Simulation summary

Within DD-r2SCAN, Au on Si's site next to interstitial Na in diamond cubic Si (space group Fd-3m) (net spin 0 μB at charge 0 and 1 μB at charge -1, in a metastable form at charge 0) (remark: the spin is unsure; a lower electronic state was found; such values missed their lab check) is found to have a photoluminescence linewidth at 0 K for recombination of a conduction-band electron with the defect in charge state 0 of 0.08 eV. Si on C's site near the interface of SiO2 on 4H-SiC(1-100) (0.7 Å into the 4H-SiC from interface 1, at a site bonded to 4 Si) was studied in HSE (remark: one site in one model; this method missed its lab check), where its Fermi contact coupling of 29Si at the atom carrying the most spin, charge state +1 equals -145.6 MHz. Within HISS, interstitial O near the interface of amorphous HfO2 on amorphous In3GaZn2O8 (4.3 Å into the amorphous In3GaZn2O8 from interface 2, bonded to 1 In + 2 O at charge +2, bonded to 3 In + 1 Zn at charge -2, Fermi level at the VBM of amorphous In3GaZn2O8, against O2 molecules) (remark: one site in one model; its depth differs with its charge; not checked against measurements) is found to have a formation energy, charge state +1 of 0.34 eV. interstitial H defect near the a-SiO2/β-Ga2O3 interface with (010) orientation (0.6 Å into the amorphous SiO2 from interface 2, bonded to 1 O at charge +1, bonded to 1 Ga at charge -1) was studied in HISS (remark: one site in one model; a metastable level in HSE06; the same calculation in HSE06 missed its lab check), where its ε(0/-1) above the β-Ga2O3 valence band maximum equals 2.18 eV. A Ti-site vacancy in tetragonal SrTiO3 (space group I4/mcm) (net spin 1 μB at charge -1 and 0 μB at charge -2, in a metastable form at charge -1) was studied in r2SCAN + one-dimensional multiphonon theory with HSE06 coupling (remark: one charge is never the lowest (negative U); one charge would lose its carrier to a band; depends on the cell's size; may include a distortion of the host itself; from an extrapolated curve; other routes probably dominate; such values missed their lab check badly, and real capture can be far faster), where its hole capture cross-section σp at 300 K via direct multiphonon emission, defect charge q = -2 before capture equals 3.6e-19 cm². A pair made of substitutional Sn and substitutional S in diamond-cubic Ge (net spin 1 μB at charge +1 and 0 μB at charge 0) was studied in HSE (remark: it has rearranged away from the named sites; such values missed their lab check), where its relaxation energy in charge state 0, from the equilibrium geometry of charge state +1 equals 0.14 eV. Within RPBE//r2SCAN+rVV10, the etch reaction ScF3(s) + N2H4(g) → ScF3(N2H4)(g) of solid ScF3 (space group Pm-3m) (remark: only r2SCAN+rVV10 has a lab check's verdict) is found to have an overall ΔE per removed atom of 1.30 eV. Within PW6B95-D3(BJ)//ωB97X-D3(BJ), the initial complex formed between RuF5 and SiCl2 in the gas phase en route to the insertion product Ru(SiCl2F)F4 (quartet) (remark: not checked against measurements) is found to have a 298 K enthalpy referenced to the isolated reactants of -157.6 kJ mol⁻¹. Within a collision-limit estimate on r2SCAN-D4//PBE0-D3(BJ), the gas-phase reaction MgCp(CF3) → MgCp + CF3 (remark: not checked against measurements) is found to have a log10 of the upper limit to the high-pressure-limit rate constant (s⁻¹) at 200 °C of -10.6, a log10 of the upper limit to the high-pressure-limit rate constant (s⁻¹) at 300 °C of -5.5 and a log10 of the upper limit to the high-pressure-limit rate constant (s⁻¹) at 400 °C of -2.0. copper interstitial in amorphous Ta4N5 (relaxed from the largest voids, mean over sites) was studied in PBEsol on r2SCAN geometries (remark: the same calculation in r2SCAN missed its lab check; a learned potential made the glass; the glass settled further at some sites; an estimate, as the glass settled further at some sites; single hops understate the barrier to diffusion), where its saddle-point energy of the lowest-barrier hop relative to bulk Cu equals 1.91 eV. Within optB86b-vdW, 5L WSe2 with AbA-BcB-CaC-AcA-CbC stacking (sites lettered from the bottom, anions in capitals) (remark: not checked against measurements; sensitive to the choice of valence shells) is found to have a binding energy per interface between layers of 24.98 meV/Å². an N dangling bond (backed by two Si and one Ga) with added H near the interface of Si3N4 on the polar faces of Al0.25Ga0.75N (1.4 Å into the amorphous Si3N4 from interface 1, the metal face, (0001), of Al0.25Ga0.75N against Si3N4) was studied in r²SCAN (remark: one site in one model; this method missed its lab check), where its d(N-H), q = 0 equals 1.028 Å, its harmonic N–H stretching wavenumber in charge state 0 equals 3343 1/cm, its anharmonic N-H stretch LVM frequency, charge state 0 equals 3184 1/cm, its harmonic vibrational frequency of the N-D stretch, charge 0 equals 2443 1/cm and its anharmonic N-D LVM wavenumber, q = 0 equals 2358 1/cm. An O atom (bonded to 2 In and 2 Zn; 3.54 Å from the defect) at an O vacancy (charge 0; the missing O was bonded to 1 In and 2 Zn; nearest metals Zn at 1.4 Å, Zn at 1.7 Å, In at 1.9 Å, Zn at 3.4 Å and Zn at 3.5 Å) in amorphous In-Zn mixed oxide with a molar In-to-Zn ratio of 1:1 was studied in HSE06 on r2SCAN geometries (remark: such values missed their lab check; a learned potential made the glass), where its electric quadrupole coupling constant C_Q of the O-17 nucleus equals 2.75 MHz. zinc blende AlN with Li on 8.33% of the cation sites and V on 8.33% of the cation sites (stress-free, one quasi-random Al40Li4V4N48 cell) was studied in r2SCAN+rVV10 (remark: the same calculation in HSE06 missed its lab check; an electronic state is unsure; a structure has almost no gap, so the k-mesh may be too coarse), where its computed bandgap (counting any defect levels) equals 0.06 eV. Within r²SCAN, an O atom (neighbours Ga at 1.88 Å (which has 4 O), Ga at 2.01 Å (4 O), Zn at 2.07 Å (4 O), In at 2.24 Å (5 O); 2.52 Å from the defect) at an O vacancy (charge +2; the missing O was bonded to 2 Ga and 1 Zn; nearest metals Ga at 1.8 Å, Zn at 1.9 Å, Ga at 2.7 Å, Ga at 2.7 Å and Ga at 3.4 Å) in amorphous 2:1:1 indium-gallium-zinc oxide (remark: not checked against measurements; a learned potential made the glass; without the cell's charged background, about 0.2 eV higher per unit of positive charge; with the core hole its sign may differ) is found to have an initial-state chemical shift of the O 1s binding energy from its mean in the defect-free film of 1.04 eV and an O 1s BE shift (initial state only, same atom, defective minus pristine) of 1.07 eV. Within G0W0@ωB97X-D3(BJ)//ωB97X-D3(BJ), gaseous IrCl(NH2) (name: amidochloroiridium) (remark: not checked against measurements; a ground state's spin is unsure) is found to have a binding energy of occupied level 13 counted down from the HOMO, degenerate levels counted once of 16.2 eV, a binding energy of occupied level 14 counted down from the HOMO, degenerate levels counted once of 17.7 eV, a binding energy of occupied level 15 counted down from the HOMO, degenerate levels counted once of 24.3 eV and a binding energy of occupied level 16 counted down from the HOMO, degenerate levels counted once of 27.5 eV. Within r²SCAN, a Zn atom (bonded to 3 O at 1.88 to 1.95 Å) in a-InGaZnO4 model prepared by cooling at 3 K/ps (defect-free, quenched sample 6) (remark: such values missed their lab check; a learned potential made the glass) is found to have a ⁶⁷Zn quadrupolar coupling constant C_Q of 53.6 MHz and an electric-field-gradient (EFG) asymmetry η of 0.19. gold interstitial in amorphous Al2O3 (charge +2, Fermi level at mid-gap, mean over cells' lowest sites) was studied in DD-PBE0 on r2SCAN geometries (remark: not checked against measurements; a learned potential made the glass), where its solution energy (atomic Au reference) equals 0.98 eV. A Ga atom (bonded to 4 O; 3.73 Å from the defect) at an O vacancy holding one H (charge +1; as H on metal; the missing O was bonded to 2 In and 1 Ga; nearest metals Ga at 1.7 Å, In at 2.4 Å, In at 2.6 Å, In at 3.3 Å and In at 3.6 Å) in amorphous 4:1:1 indium-gallium-zinc oxide was studied in LAK on r2SCAN geometries (remark: such values missed their lab check; a learned potential made the glass), where its C_Q(⁷¹Ga) equals 10.9 MHz. Within r2SCAN+rVV10, the band of the symmetric C-H stretch of CH3 bonded to C (one mode per cell) at the reacting site after the step O-H* + Si(nPr)Cl3 → O-Si(nPr)Cl2* + HCl on hydroxylated α-Al2O3(0001) slab bearing 15.3 bridging OH per square nanometer of surface (1.4 nm² cell) (remark: not checked against measurements; the product may have lower forms) is found to have an integrated IR absorption intensity per cell, polarised along the surface normal of 1.7 km/mol. An O atom (bonded to 2 In and 1 Zn; 3.09 Å from the defect) at an O vacancy (charge 0; the missing O was bonded to 1 In and 2 Ga; nearest metals Ga at 1.7 Å, Ga at 1.8 Å, In at 2.6 Å, In at 3.2 Å and Zn at 3.5 Å) in amorphous 2:3:1 indium-gallium-zinc oxide was studied in r²SCAN (remark: not checked against measurements; a learned potential made the glass; with the core hole its sign may differ), where its initial-state chemical shift of the O 1s binding energy from its mean in the defect-free film equals -0.34 eV and its O 1s BE shift (initial state only, same atom, defective minus pristine) equals -0.24 eV. H3PO4-mediated hydrolytic B-O cleavage of B(OH)F-OSi(OH)3 (a cluster representing borosilicate glass) in water (3 further explicit waters, etchant at 1 mol/L, associative path) was studied in ωB97M-V/SMD//B3LYP-D4 (remark: this method missed its lab check; the change with temperature is unreliable; rough, as its top isn't a saddle), where its activation free energy at 80 °C (largest rise from the reactants or any earlier minimum, on or off the pathway) equals 49.6 kJ mol⁻¹, its lg(k/s⁻¹) per bond from Eyring theory at 80 °C and c(etchant) = 1 mol/L equals 5.5, its activation free energy at 160 °C (largest rise from the reactants or any earlier minimum, on or off the pathway) equals 68.7 kJ mol⁻¹ and its lg(k/s⁻¹) per bond from Eyring theory at 160 °C and c(etchant) = 1 mol/L equals 4.7. Within HSE, P on Si's site with added H near the interface of HfO2 on Si(001) (0.4 Å into the Si from interface 1, the upper (001) face of Si against HfO2) (remark: one site in one model; one charge is only metastable; the passivant doesn't stay bonded at the defect; includes a wider rearrangement of the stack; this method missed its lab check) is found to have a thermodynamic transition level ε(+1/0) relative to the Si valence band maximum of -0.32 eV, a thermodynamic transition level ε(0/-1) relative to the Si valence band maximum of 2.50 eV and a thermodynamic transition level ε(-1/-2) relative to the Si valence band maximum of -1.06 eV. Within r2SCAN+rVV10, the band of the antisymmetric deformation of GeH3 bonded to Si (4 modes per cell) at the reacting site after the step Ge2H6(g) → GeH3* + GeH3* (at the two atoms of one dimer (bare Si and bare Si)) on otherwise H-covered Si0.5Ge0.5(001)-2×1 (2.5 nm² cell) (remark: the product may have lower forms) is found to have an intensity-weighted ⟨ν̃_harm⟩ of 879 1/cm and a harmonic wavenumber ν̃ of the deuterated analogue (D instead of H) of 624 1/cm. Be on B's site next to C on N's site in BN (space group F-43m) (charge -1, spin 1/2, about C3v symmetry, nucleus: B with 4 N at 1.53 to 1.58 Å, 4.08 Å from the atom with the most spin, mean of 3 alike) was studied in DD-PBE0 on HSE06 geometries, where its ¹¹B isotropic HFCC equals 3.70 MHz, its A_dip(¹¹B) (A∥ = A_iso + 2A_dip) equals 0.96 MHz, its ¹¹B nuclear quadrupole coupling eQV_zz/h equals -0.42 MHz and its Voronoi spin population of the atom equals 0.005 electrons. Within r²SCAN, an O vacancy holding one H (charge 0; with one electron trapped on metals) in amorphous In-Zn mixed oxide with a molar In-to-Zn ratio of 2:1 (remark: not checked against measurements; a learned potential made the glass; such forms are almost never the stable ones; most sites may ionize in a larger cell; some sites aren't minima in HSE06; some sites ionize in HSE06; some sites have a separate and much higher structure than the next lower charge's) is found to have a SD of the complete ESR hyperfine pattern from In, Ga and H (11-site average) of 299.2 mT, a smallest overall electron spin resonance rms line width due to In, Ga and H hyperfine structure among 11 sites of 162.2 mT, a standard deviation σ of the entire electron paramagnetic resonance spectrum due to indium, gallium and hydrogen hyperfine splittings, largest of 11 sites of 497.5 mT and a SD (1σ) of the rms width of the whole EPR hyperfine pattern (In, Ga and H nuclei, 11 sites) of 112.1 mT. A Nb atom occupying a Cd lattice site in wurtzite CdSe (space group P63mc) (with the pure elements as reservoirs) was studied in r2SCAN+rVV10 with HSE06 band edges (remark: not checked against measurements), where its defect formation energy at mid-gap equals 0.78 eV and its lowest-formation-energy charge state at midgap equals 1 e. [Co(SO4)2(H2O)4]⁻(aq) (octahedral, singlet, ligand bound by 2 sulfuryl O; ligand, in any protonation state: sulfate) was studied in ωB97M-V/SMD//B3LYP-D4 with no outer waters, where its net atomic charge of cobalt from intrinsic atomic orbitals equals 1.48 e, its avg. IAO charge on a bound SO4 ligand equals -1.50 e, its average net charge per water ligand from IAO population analysis equals 0.13 e and its net atomic charge of the most positive H from IAO population analysis equals 0.441 e. An O atom (bonded to 1 In and 2 Ga at 1.90 to 2.26 Å) in amorphous In-Ga oxide (In:Ga = 1:5) (defect-free, quenched sample 4) was studied in r²SCAN (remark: such values missed their lab check; a learned potential made the glass), where its electric quadrupole coupling constant C_Q of the O-17 nucleus equals 1.80 MHz and its electric-field-gradient (EFG) asymmetry η equals 0.63. an N dangling bond (backed by two Si) near the interface of Si3N4 on the polar faces of GaN (2.7 Å into the amorphous Si3N4 from interface 1, the Ga face, (0001), of GaN against Si3N4, total charge 0, reaction: N-H + H′2 → N-H′ + HH′) was studied in r²SCAN (remark: one path at one site in one model; only one step of a longer route, starting from an intermediate; not checked against measurements), where its energy barrier from the initial state to the transition state equals 1.27 eV and its ΔE_rxn equals 0.00 eV. Interstitial H in CaF2 (space group Fm-3m) (charge -1, Oh symmetry) was studied in PBEsol at r2SCAN's lattice, where its ⟨d(H–F)⟩ over 8 F neighbors of the defect H equals 2.498 Å. Within r2SCAN+rVV10, a slab model of the monoclinic HfO2 (-111) surface (P21/c, free-standing, 6 cation layers) (2×1 cell, bare, doped with 2 Y for Hf and 1 O vacancy per 87 Å² cell, dopants in the outermost cation layer) (remark: not checked against measurements) is found to have a mean doping-induced bond-vector change in cation layer 1 from the dopant-side face of 0.27 Å, a mean doping-induced bond-vector change in cation layer 2 from the dopant-side face of 0.06 Å, a mean doping-induced bond-vector change in cation layer 3 from the dopant-side face of 0.02 Å, a mean doping-induced bond-vector change in cation layer 4 from the dopant-side face of 0.01 Å, a mean doping-induced bond-vector change in cation layer 5 from the dopant-side face of 0.01 Å and a mean doping-induced bond-vector change in cation layer 6 from the dopant-side face of 0.01 Å.